DFT results

crystal, space group, case, functional, result
Ag9InSnSb, P4mm, "+2.4% uniaxial strain along [110], other dimensions held", PBE, "density of states within about 0.4 eV of the Fermi level 0.320 states/eV per atom; energy relative to the unstrained cell 3.736 meV/atom; uniaxial stress, positive in tension 2.492 GPa"
TiNb5N6, R32, -, LDA, density of states within about 0.4 eV of the Fermi level 0.291 states/eV per atom
Ta2VC3, C2/c, +3.38% shear strain between [100] and [010], LDA, density of states within about 0.4 eV of the Fermi level 0.439 states/eV per atom
V6CN5, P2/m, "(001) biaxial strain, ε = +1%", PBEsol, "density of states within about 0.4 eV of the Fermi level 0.776 states/eV per atom; energy relative to the unstrained cell 3.220 meV/atom; mean in-plane stress, positive in tension 5.765 GPa"